Calculated properties

Calculations on Ti6CuTe2 (P-62m) with PBEsol (remark: doubtful) yield a phonon-limited resistivity at 300 K of 56.8 μΩ cm. Calculations on Co2MoTa3 (#42) with r²SCAN yield a phonon-limited resistivity at 300 K of 59.0 μΩ cm.